We ran r2SCAN+D3(BJ) on HgSnSeTe (P-6m2) and found that its volume is 36 Å³ per atom.
We ran SevenNet-0 (machine-learned potential) on monoclinic Bi$_{4}$AuSn$_{4}$Cu (C2, #5) (+2.4% biaxial strain parallel to (001)) and found that its volume is 29 Å³ per atom.
When HfSnSi2O8 (I-4m2) (+2% biaxial strain in the (110) plane, other dimensions held) is calculated with GGA-PBEsol, the mean distance to the nearest neighbour is 1.729 Å, the shortest distance from Hf to its first shell of neighbours is 2.121 Å and the longest distance from Hf to its first shell of neighbours is 2.273 Å.
When NaBiS2 (R-3m) is calculated with r2SCAN+D3(BJ) (remark: doubtful: it includes the strain energy of another functional's geometry), the energy relative to the P4/mmm structure is -86.70 meV/atom.